First-principles data

Task: estimate the HSE06 hybrid DFT result for calcite LuBO3 [No. 167].
Answer: static dielectric constant 11.1